A (010)-oriented surface of Ag₃F₇Mn (space group Cm, no. 8) (3.5 Å slab) was studied in PBEsol, where its average distance from each atom to its closest neighbor equals 1.948 Å, its z_max − z_min of the slab's atomic positions equals 2.707 Å and its minimum nearest-neighbour distance equals 1.730 Å.

A Lu-on-Gd substitution (LuGd) in AlGdNi (space group P6̄2m, no. 189) (1/9 substitution) was studied in HISS, where its electronic DOS in a window of about ±0.4 eV centered on the Fermi energy equals 0.496 states/eV per atom, its electron spin polarization in an energy window around E_F equals 4.77 %, its total magnetization of the cell equals 59 μ_B and its largest atomic spin magnetic moment equals 7.169 μ_B.

A Cd-on-Zn substitution (CdZn) (site 1 of 2) in MgRh₄TiZn₂ (space group P4/mmm, no. 123) (1/8 substitution) was studied in r2SCAN, where its substitutional energy equals 1.10 eV.

AgSSeY (space group P2₁, no. 4) was studied in PET-MAD-S 1.6 (machine-learned potential) (remark: without LO-TO splitting), where its highest optical phonon frequency at Γ equals 288 cm-1.

A neutral Ge vacancy defect (VGe) (next to 2 Ge and 2 Sn) in ordered Sn₀.₂₅Ge₀.₇₅ (space group Cmcm, no. 63) (supercell of 32 atoms) was studied in LDA, where its electronic DOS in a window of about ±0.4 eV centered on the Fermi energy equals 0.223 states/eV per atom.

AsF₅ORb₂ (space group I4mm, no. 107) was studied in SevenNet-0 (machine-learned potential), where its K_0 equals 15 GPa.

Within PET-OMAD-S (machine-learned potential), Ag₂SrTe₂ (space group I4/mmm, no. 139) is found to have a formation energy of -0.66 eV atom⁻¹.

Within LDA, a Bi-on-In substitution (BiIn) in NaCl-type AsIn (1/16 substitution) is found to have an electronic DOS in a window of about ±0.4 eV centered on the Fermi energy of 0.529 states/eV per atom.

Within PBEsol, a (010)-oriented surface of N₂NbY (space group Pnma, no. 62) (6.5 Å slab) is found to have an electronic DOS in a window of about ±0.2 eV centered on the Fermi energy of 0.504 states/eV per atom.

A (110)-oriented surface of As₄BiLa₅ (space group I4/mmm, no. 139) (12.4 Å slab) was studied in rev-vdW-DF2, where its calculated bandgap equals 0.00 eV.

A (0001) film of Ag3Cu (about 9 Å thick, with Au for the outermost Ag) was studied in r2SCAN, where its electronic DOS in a window of about ±0.2 eV centered on the Fermi energy equals 0.214 states/eV per atom.

Within r2SCAN+rVV10, FeLiO₄P (space group Cmcm, no. 63) (remark: doubtful: the run may have ended in a false, metastable or unconverged electronic or spin state) is found to have a calculated maximum gap around the Fermi energy of 0.546 eV and a calculated energy separation between the highest filled and lowest empty states of 0.417 eV.

A (110)-oriented surface of MgSe₃Y₂ (space group I4/mmm, no. 139) (11.2 Å slab) was studied in r2SCAN+SOC, where its work function φ equals 2.77 eV.

A (110)-oriented surface of Heusler Pd₂ScSn (space group Fm3̄m, no. 225) (6.9 Å slab) was studied in PBEsol, where its work function φ equals 4.02 eV.

Within PBEsol, a Ru-on-Nb substitution (RuNb) in EuKNaNbO₅ (space group P4/nmm, no. 129) (1/4 substitution) is found to have a substitutional energy of 6.80 eV.

Within r2SCAN, a (112̄0)-oriented surface of Mo₄Nb₂W₃ (space group P3̄m1, no. 164) (8.9 Å slab) is found to have an electronic DOS in a window of about ±0.2 eV centered on the Fermi energy of 0.661 states/eV per atom.